Computed values

With PET-OMat-S+D3(BJ) (machine-learned potential), we obtain for Cu2MgGeTe4 (I-42m) an elastic constant C44 of 24.94 GPa, a Poisson's ratio (Hill average) of 0.344, a longitudinal speed of sound in a polycrystal of 3.692 km/s, a transverse speed of sound in a polycrystal of 1.802 km/s and an elastic Debye temperature of 198.9 K.
Calculations on CdHg<sub>2</sub>Te<sub>4</sub>Zn (P-4m2) with Stillinger-Weber (force field) yield an elastic constant C44 of 18.82 GPa, a Poisson's ratio (Hill average) of 0.334, a longitudinal speed of sound in a polycrystal of 3.100 km/s, a transverse speed of sound in a polycrystal of 1.548 km/s and an elastic Debye temperature of 162.3 K.
Calculations on AgBa<sub>4</sub>Ge<sub>4</sub>Zn<sub>3</sub> (I-42m) with PET-OMat-S (machine-learned potential) yield an elastic constant C44 of 13.81 GPa, a Poisson's ratio (Hill average) of 0.267, a longitudinal speed of sound in a polycrystal of 3.185 km/s, a transverse speed of sound in a polycrystal of 1.795 km/s and an elastic Debye temperature of 196.6 K.
With PET-OMAD-S (machine-learned potential), we obtain for Cu<sub>5</sub>Rh (R32) an elastic constant C44 of 42.45 GPa, a Poisson's ratio (Hill average) of 0.363, a longitudinal speed of sound in a polycrystal of 4.934 km/s, a transverse speed of sound in a polycrystal of 2.288 km/s and an elastic Debye temperature of 337.1 K.
With MACE-MPA-0 (machine-learned potential), we obtain for GeNiY (P4/nmm) an elastic constant C44 of 48.35 GPa, a Poisson's ratio (Hill average) of 0.284, a longitudinal speed of sound in a polycrystal of 4.866 km/s, a transverse speed of sound in a polycrystal of 2.671 km/s and an elastic Debye temperature of 334.5 K.
Calculations on CuTi<sub>5</sub> (P4/mmm) with MACE-MPA-0 (machine-learned potential) yield an elastic constant C44 of 71.28 GPa, a Poisson's ratio (Hill average) of 0.391, a longitudinal speed of sound in a polycrystal of 5.707 km/s, a transverse speed of sound in a polycrystal of 2.411 km/s and an elastic Debye temperature of 319.7 K.
Calculations on Al<sub>8</sub>La<sub>3</sub>Y (P3m1) with PET-OMat-S (machine-learned potential) yield an elastic constant C44 of 51.13 GPa, a Poisson's ratio (Hill average) of 0.212, a longitudinal speed of sound in a polycrystal of 5.390 km/s, a transverse speed of sound in a polycrystal of 3.260 km/s and an elastic Debye temperature of 382.5 K.
With MACE-MPA-0 (machine-learned potential), we obtain for HfRh2Fe (P4/mmm) (remark: not the ground state) an elastic constant C44 of 106.3 GPa, a Poisson's ratio (Hill average) of 0.334, a longitudinal speed of sound in a polycrystal of 5.024 km/s, a transverse speed of sound in a polycrystal of 2.507 km/s and an elastic Debye temperature of 338.7 K.
With PET-OMAD-S (machine-learned potential), we obtain for Ir3In (I4/mmm) an elastic constant C44 of 181.4 GPa, a Poisson's ratio (Hill average) of 0.311, a longitudinal speed of sound in a polycrystal of 5.257 km/s, a transverse speed of sound in a polycrystal of 2.751 km/s and an elastic Debye temperature of 370.4 K.
With PET-MAD-S 1.6 (machine-learned potential), we obtain for BLaN<sub>2</sub> (R-3m) an elastic constant C44 of 9.53 GPa and a Poisson's ratio (Hill average) of 0.384.
With PET-OMat-S (machine-learned potential), we obtain for LiIrSe2 (P-3m1) an elastic constant C44 of 25.18 GPa, a Poisson's ratio (Hill average) of 0.266, a longitudinal speed of sound in a polycrystal of 3.607 km/s, a transverse speed of sound in a polycrystal of 2.036 km/s and an elastic Debye temperature of 255.3 K.
With PET-OMat-S (machine-learned potential), we obtain for Al<sub>3</sub>LaPt<sub>4</sub> (R-3m) an elastic constant C44 of 48.79 GPa, a Poisson's ratio (Hill average) of 0.323, a longitudinal speed of sound in a polycrystal of 4.138 km/s, a transverse speed of sound in a polycrystal of 2.115 km/s and an elastic Debye temperature of 269.3 K.
With SG4, we obtain for ordered Ba<sub>0.5</sub>Ca<sub>0.5</sub>As (P-6m2) an elastic constant C44 of 29.15 GPa, a Poisson's ratio (Hill average) of 0.261, a longitudinal speed of sound in a polycrystal of 4.102 km/s, a transverse speed of sound in a polycrystal of 2.332 km/s and an elastic Debye temperature of 247.4 K.
Calculations on Sc<sub>2</sub>SeSn (R-3m) with PET-OMat-S (machine-learned potential) yield an elastic constant C44 of 39.51 GPa, a Poisson's ratio (Hill average) of 0.376, a longitudinal speed of sound in a polycrystal of 4.189 km/s, a transverse speed of sound in a polycrystal of 1.869 km/s and an elastic Debye temperature of 222.0 K.
With SevenNet-l3i5 (machine-learned potential), we obtain for intermetallic LaSc₂Cu (P4mm) an elastic constant C44 of 19.67 GPa, a Poisson's ratio (Hill average) of 0.327, a longitudinal speed of sound in a polycrystal of 3.748 km/s, a transverse speed of sound in a polycrystal of 1.902 km/s and an elastic Debye temperature of 218.7 K.
With SevenNet-0 (machine-learned potential), we obtain for Ga<sub>3</sub>V (I4/mmm) an elastic constant C44 of 29.94 GPa, a Poisson's ratio (Hill average) of 0.421, a longitudinal speed of sound in a polycrystal of 4.407 km/s, a transverse speed of sound in a polycrystal of 1.631 km/s and an elastic Debye temperature of 223.9 K.